Calculated properties

GeS2 in non-crystalline form, reaction Ge-S + H2O → Ge-OH + H-S of one molecule with one Ge-S bond, at one 2.15 Å bond picked for a low transition state, with the attacked Ge bonded to 3 S, and the leaving S to 2 Ge at an angle of 105° to the bond by r2SCAN on r2SCAN+rVV10 geometries (remark: not checked against measurements; a learned potential made the glass) -> ΔE(free molecule + empty glass → pre-reaction complex) -1.26 eV